Simulation summary

crystal & case & theory & volume [Å³ per atom] \\
\hline
pyrochlore Lu$_2$V$_2$O$_7$ & without spin polarization & DFT-r2SCAN & 11.1 \\